Computed values

Calculations on Co$_{3}$Ir in Pm$\bar{3}$m (constrained to the TiCo$_{3}$ lattice) with PW91 yield a net magnetization of 0.95 μ_B/atom.

With r2SCAN meta-GGA, we obtain for MnGaSe2Br in P2/m (remark: not the ground state) a net magnetization of 1.00 μ_B/atom.